DFT results

When Ge(110), with one H on each top Ge atom, after adsorbing 4.4 O per nm² (1.36 nm² cell) is calculated with r2SCAN+rVV10 (remark: from a provisional projection), the mean O-Ge ICOHP (added O bonded to 1 Ge and 1 H) is -6.93 eV, the mean O-Ge bond order ICOBI (added O bonded to 1 Ge and 1 H) is 0.80, the mean O-H ICOHP (added O bonded to 1 Ge and 1 H) is -9.16 eV and the mean O-H bond order ICOBI (added O bonded to 1 Ge and 1 H) is 0.72.